Compound; Case; Theory; Remark; Result
hydrogenated amorphous silicon carbide (a-SiC:H, 42 at.% H, Si₄₀C₄₄H₆₀ cell); reaction Si-Si + H2S → Si-SH + H-Si of one molecule with one Si-Si bond, at one 2.31 Å bond picked as typical, with the attacked Si bonded to 1 H, 2 C and 1 Si, and the leaving Si to 2 C and 2 Si at angles of 103°, 113° and 114° to the bond, in the product; r²SCAN+rVV10; the glass is a bond-switching model; "Bader charge of the attacked Si 2.71 e; Bader charge of the leaving Si 2.26 e; Bader charge of the molecule's S -0.67 e; Bader charge of the transferred H -0.68 e"
vitreous Hf₂Si₂O₅N₂; reaction Si-O + HBr → Si-Br + H-O of one molecule with one Si-O bond, post-reaction configuration for one bond chosen for a low-lying saddle point, originally 1.61 Å long, with target Si attached to 3 O and 1 N and departing O to 2 Si at 176° relative to the bond; r²SCAN+rVV10; "a learned potential made the glass; other bonds change too; the attacked bond doesn't fully break"; "Bader charge of the attacked Si 3.13 e; Bader charge of the leaving O -1.54 e; Bader charge of the molecule's Br -0.65 e; Bader charge of the transferred H 0.66 e"
Si₅₂N₅₆H₁₆ supercell representing Si-rich amorphous SiN:H with 13 at% H; reaction Si-H + H2 → Si-H + H2 of one molecule with one Si-H bond, at one 1.48 Å bond picked for a low product, with the attacked Si bonded to 2 H and 2 N, and the leaving H to 1 Si, before the molecule comes; r²SCAN+rVV10; the glass is a bond-switching model; "Bader charge of the attacked Si 2.90 e; Bader charge of the leaving H -0.68 e"
hydrogen-free a-SiOC containing 9 at.% carbon (Si₄₂C₁₀O₆₄ cell); reaction Si-O + HBr → Si-Br + H-O of one molecule with one Si-O bond, one 1.67-Å bond, selected as giving a low product energy, whose attacked Si carries 4 O and whose leaving O carries 2 Si set at 133° to the bond, before the molecule is present; r²SCAN+rVV10; the glass is a bond-switching model; "Bader charge of the attacked Si 3.26 e; Bader charge of the leaving O -1.61 e"